Q: What does DFT-r2SCAN give for a Ga atom (neighbours O at 1.85, 1.90, 2.03 and 2.18 Å; H at 1.55 Å; nearest metal In at 2.87 Å; 1.55 Å from the defect) at interstitial H (charge -1; as H on metal; nearest metals Ga at 1.6 Å, In at 2.6 Å, Zn at 2.7 Å, In at 3.4 Å and Ga at 3.6 Å) in amorphous InGaZnO4 of low density (4.75 g/cm³) (remark: such values missed their lab check; a learned potential made the glass; usually not the lowest form at this charge)?
A: The quadrupole coupling C_Q of ⁷¹Ga is -35.4 MHz and the field-gradient asymmetry η is 0.23.

Task: estimate the DFT-r2SCAN result for C in Fd-3m (under uniaxial compression along [111], all other stress components relaxed).
Answer: shortest C-C distance (among the unstrained crystal's neighbours, at the highest stress) 1.29 Å and longest C-C distance (among the unstrained crystal's neighbours, at the highest stress) 1.56 Å

Task: estimate the ωB97X-D3(BJ) result for the gas-phase reaction HfI4 + Si(OCH3)(OSiH3)3 → Hf(OSi(OSiH3)3)I3 + CH3I (second reactant: a molecular model of a methoxy group; surface modeled: silica).
Answer: Hf-O distance (new bond in the first product) 1.90 Å, Hf-O Mayer bond order (new bond in the first product) 1.13, Hirshfeld charge on the Hf in the first product 0.54 e, C-I distance (new bond in the second product) 2.12 Å, C-I Mayer bond order (new bond in the second product) 1.05 and Hirshfeld charge on the C in the second product -0.12 e

Task: estimate the transition-state theory on optB88-vdW//r2SCAN+rVV10 result for H2O adsorbed on a full inhibitor layer of trimethoxy(propyl)silane (bound by Si(nPr)(OMe)3 → SiC5H13O2* + CH2O* + ½ H2; 2.0 per nm²) on bare molybdenum(110) (cell footprint 1.54 nm², gas pressure set to 10 Pa) (remark: r2SCAN+rVV10 missed its lab check on layers' densities and losses).
Answer: log10 of the equilibrium fractional coverage by the intact molecule, ignoring reactions (250 °C) -8.0

Q: What does rev-vdW-DF2 with spin-orbit coupling give for 2L α-In2Se3 (AbBcA/BaCcB, tetrahedral sides outward) (out-of-plane pressure of 4 GPa, stacking labeled bottom to top, anions in uppercase) (remark: not checked against measurements; a layer's own planes slip at some shifts, so it may keep its form only by symmetry)?
A: The valence band maximum relative to the vacuum above (at 0.42 of the way from Γ to K) is -4.889 eV, the share of the valence band maximum on layer 1 from the bottom is 51 %, the share of the valence band maximum on layer 2 from the bottom is 49 %, the conduction band minimum relative to the vacuum above (at Γ) is -4.723 eV, the share of the conduction band minimum on layer 1 from the bottom is 49 % and the share of the conduction band minimum on layer 2 from the bottom is 51 %.

Task: estimate the B3LYP-D4/C-PCM with no outer waters result for [Sn(NH3)5]²⁺ in aqueous solution (roughly square pyramidal, singlet).
Answer: N-H bond length of the most positive H 1.024 Å, zero-point energy 491.4 kJ/mol and coordination number of Sn 5

Task: estimate the r2SCAN + SOC + Boltzmann transport with a constant mean free path result for IrBi2 in P21/c (r2SCAN structure, axes b < a < c) (remark: not checked against measurements; without dispersion, so weakly bound layers or chains may lie too far apart; its Fermi surface is small, so slight doping could change this greatly).
Answer: transverse orbital magnetoresistance Δρ/ρ (averaged over three axes, with field times mean free path at 100 T nm) 5.1 %, transverse orbital magnetoresistance Δρ/ρ (averaged over three axes, with field times mean free path at 1000 T nm) 280 %, longitudinal orbital magnetoresistance Δρ/ρ (averaged over three axes, with field times mean free path at 100 T nm) 0.50 % and longitudinal orbital magnetoresistance Δρ/ρ (averaged over three axes, with field times mean free path at 1000 T nm) 5.0 %

Task: estimate the transition-state theory on HSE06-D3(BJ)//r2SCAN+rVV10 result for the reaction O-H* + MoOF4 → O-MoOF3* + HF on amorphous SiO2 with 4.1 OH/nm² (cell footprint 1.45 nm², gas pressure set to 10 Pa) (remark: r2SCAN+rVV10 missed its lab check on sticking probabilities; one patch of a glass that a learned potential made; the slab has a lower form).
Answer: log10 of the net rate per site in s⁻¹, ignoring competing reactions (150 °C) 4.3, log10 of the net rate per site in s⁻¹, ignoring competing reactions (250 °C) 4.0, log10 of the net rate per site in s⁻¹, ignoring competing reactions (350 °C) 3.4 and log10 of the net rate per site in s⁻¹, ignoring competing reactions (450 °C) 2.9